Calculated properties

Q: What does DFT (r2SCAN) give for a (001) slab of MoWSeS3 (Pnma, orthorhombic)?
A: The ionisation energy is 5.58 eV.

Task: estimate the DFT (r2SCAN) result for Pd2NiSc3 (P4/mmm, tetragonal).
Answer: bulk modulus B 119 GPa